According to transition-state theory on rev-vdW-DF2//r2SCAN+rVV10, the reaction O-H* + Hf(MeCp)2Me(OMe) → O-Hf(MeCp)2Me* + MeOH (Hf(MeCp)2Me(OMe) = methoxo(methyl)bis(methylcyclopentadienyl)hafnium) on model SiOCH: methylated a-SiO2, 2.8 Si-CH3 nm⁻², 1.4 OH nm⁻² (in-plane cell area 1.45 nm², pressure of the gas 10 Pa) (remark: this method missed its lab check on sticking probabilities; one patch of a glass that a learned potential made; the slab may have a lower form) has a Arrhenius activation energy of the reaction from the adsorbed state (250 °C) of 0.49 eV, a log10 of the rate constant of the reaction from the adsorbed state in s⁻¹ (250 °C) of 7.3, a log10 of the reverse rate constant in s⁻¹ (250 °C) of 12.2 and a log10 of the reaction probability per collision (250 °C) of -4.5.